Calculated properties

| crystal | space group | theory | result |
|---|---|---|---|
| Sc2MgPt4Ga | P4/mmm | r2SCAN meta-GGA | electrons per atom (filled shells, Ga 4p) 2.5; band centre from the Fermi level (filled shells, Ga 4p) -4.03 eV |
| HfTiMoAl intermetallic | No. 99 | r2SCAN meta-GGA | electrons per atom (filled shells, Al 3p) 2.4; band centre from the Fermi level (filled shells, Al 3p) -2.52 eV |
| MgZr intermetallic | No. 164 | r2SCAN meta-GGA | electrons per atom (filled shells, Zr 4d) 3.2; band centre from the Fermi level (filled shells, Zr 4d) -1.50 eV |
| YAg2InO4 | P-3m1 | r2SCAN meta-GGA | electrons per atom (filled shells, In 5p) 0.7; band centre from the valence band top (filled shells, In 5p) -3.56 eV; electrons per atom (filled shells, O 2p) 5.0; band centre from the valence band top (filled shells, O 2p) -2.77 eV |
| P2SiSr | No. 15 | r2SCAN meta-GGA | electrons per atom (filled shells, Si 3p) 2.4; electrons per atom (filled shells, P 3p) 4.2; band centre from the valence band top (filled shells, P 3p) -2.30 eV |
| ZnIn2SnF6 | R-3 | r2SCAN meta-GGA | electrons per atom (filled shells, Zn 3d) 10; band centre from the valence band top (filled shells, Zn 3d) -5.56 eV; electrons per atom (filled shells, In 5s) 1.5; band centre from the valence band top (filled shells, In 5s) -2.27 eV; electrons per atom (filled shells, In 5p) 0.7; band centre from the valence band top (filled shells, In 5p) -4.19 eV |
| Y2Pt5Cu2Zn intermetallic | No. 127 | r2SCAN meta-GGA | electrons per atom (filled shells, Y 4d) 2.1; band centre from the Fermi level (filled shells, Y 4d) -3.48 eV; electrons per atom (filled shells, Pt 5d) 9.1; band centre from the Fermi level (filled shells, Pt 5d) -3.34 eV; electrons per atom (filled shells, Cu 3d) 9.7; band centre from the Fermi level (filled shells, Cu 3d) -3.29 eV |
| BrLa4P2Se | No. 10 | r²SCAN+rVV10 | electrons per atom (filled shells, La 5d) 2.1; band centre from the Fermi level (filled shells, La 5d) -2.88 eV; electrons per atom (filled shells, La 4f) 0.2; band centre from the Fermi level (filled shells, La 4f) -2.33 eV; electrons per atom (filled shells, P 3p) 3.7; band centre from the Fermi level (filled shells, P 3p) -2.82 eV |
| cesium cadmium bromide (Cs6CdBr8) | No. 225 | r²SCAN+rVV10 | electrons per atom (filled shells, Cs 5p) 6.0; band centre from the valence band top (filled shells, Cs 5p) -6.46 eV; electrons per atom (filled shells, Cd 4d) 10; band centre from the valence band top (filled shells, Cd 4d) -6.48 eV; electrons per atom (filled shells, Br 4p) 5.8; band centre from the valence band top (filled shells, Br 4p) -0.53 eV |
| Y12Fe6In intermetallic | No. 204 | r2SCAN meta-GGA | electrons per atom (filled shells, Y 4d) 2.1; band centre from the Fermi level (filled shells, Y 4d) -1.42 eV; electrons per atom (filled shells, Fe 3d) 6.8; band centre from the Fermi level (filled shells, Fe 3d) -2.23 eV; electrons per atom (filled shells, In 5s) 1.2; band centre from the Fermi level (filled shells, In 5s) -5.57 eV |
| C11H9NO4 | No. 4 | r²SCAN+rVV10 | electrons per atom (filled shells, N 2p) 3.6; band centre from the valence band top (filled shells, N 2p) -5.40 eV |
| C12H19Cl3O3Si2 | No. 2 | r²SCAN+rVV10 | electrons per atom (filled shells, O 2p) 4.1; band centre from the valence band top (filled shells, O 2p) -4.68 eV; electrons per atom (filled shells, Cl 3p) 5.3; band centre from the valence band top (filled shells, Cl 3p) -3.88 eV |
| lanthanum nickel antimonide (LaNiSb) | No. 187 | r2SCAN meta-GGA | electrons per atom (filled shells, Sb 5s) 1.5; band centre from the Fermi level (filled shells, Sb 5s) -9.71 eV; electrons per atom (filled shells, Sb 5p) 3.7; band centre from the Fermi level (filled shells, Sb 5p) -3.02 eV |
| Cs2MoAs2O9 | P-1 | r2SCAN meta-GGA | electrons per atom (filled shells, As 4p) 1.2; band centre from the valence band top (filled shells, As 4p) -4.32 eV; electrons per atom (filled shells, O 2p) 4.9; band centre from the valence band top (filled shells, O 2p) -2.04 eV |
| ZrPt9Al2 intermetallic | No. 123 | r2SCAN meta-GGA | electrons per atom (filled shells, Zr 4d) 2.9; band centre from the Fermi level (filled shells, Zr 4d) -3.74 eV; electrons per atom (filled shells, Pt 5d) 8.9; band centre from the Fermi level (filled shells, Pt 5d) -3.61 eV; electrons per atom (filled shells, Al 3p) 2.1; band centre from the Fermi level (filled shells, Al 3p) -5.04 eV |
| lithium niobium chloride (LiNb3Cl8) | No. 64 | r2SCAN meta-GGA | electrons per atom (filled shells, Nb 4d) 3.7; band centre from the valence band top (filled shells, Nb 4d) -3.31 eV; electrons per atom (filled shells, Cl 3p) 5.4; band centre from the valence band top (filled shells, Cl 3p) -4.59 eV |